Calculated properties

## CH3BF2 (P21/m)
DFT-HSE06 results
calculated band gap Eg: 8.99 eV

## cobalt(IV) oxide (I-42d)
r2SCAN+U results
calculated band gap Eg: 1.63 eV

## Ni2BeSi (P63/mmc)
DFT-r2SCAN results
calculated band gap Eg: 0.00 eV

## K2InCl3 (Cmmm)
DD-RSH-CAM with spin-orbit coupling results
calculated band gap Eg: 5.06 eV

## Ta3V2Si3C (P63/mcm)
DFT-PBE results
calculated band gap Eg: 0.00 eV

## CuAuI4 (C2/c)
DFT-HSE06 results
calculated band gap Eg: 0.50 eV

## barium disulfate (P-1)
DD-r2SCANH with spin-orbit coupling results
calculated band gap Eg: 10.57 eV

## RhBi3 (Pnma)
DFT-HSE06 results
calculated band gap Eg: 0.00 eV
observed: band gap 0 eV (NiB3 type, orthorhombic, a metal, no gap)

## Na3Ag2Cu(CN)6 (C2/m)
DFT-HSE06 results
calculated band gap Eg: 3.01 eV

## SbO2 (Pmmn)
DFT-PBE results
calculated band gap Eg: 1.84 eV
observed: SbO2 (phase not stated): optical gap 2.95 eV (UV spectroscopy)

## hexagonal gadolinium trichloride
DFT-HSE06 results
calculated band gap Eg: 5.27 eV

## CdGeAsP (I212121)
DFT-r2SCAN results
calculated band gap Eg: 0.67 eV